DFT results

crystal  system  functional  remark  onset energy of the oxygen K-edge NEXAFS spectrum at the 0.25 Mb level [eV]  centre of gravity of the oxygen K-edge X-ray absorption spectrum over 528–548 eV [eV]  energy of the 1st of 3 peaks in the oxygen K-edge X-ray absorption spectrum [eV]  photon energy of O K-edge absorption peak 2 of 3 [eV]  O K-edge XANES peak position (peak 3 of 3) [eV]
amorphous InGaZnO4  O atom (neighbours Zn at 1.85 Å (which has 3 O), Zn at 1.97 Å (5 O), In at 2.09 Å (5 O); 2.97 Å from the defect) at an O vacancy (charge +2; the missing O was bonded to 2 In, 1 Ga and 1 Zn; nearest metals Zn at 2.5 Å, In at 2.5 Å, Ga at 2.7 Å, In at 2.8 Å and Zn at 3.1 Å), broadened by 1 eV, energy scale aligned to the experimental peak of ZnO  r²SCAN with half a core hole  such values missed their lab check; a learned potential made the glass  531.41  538.90  533.9  542.7  546.0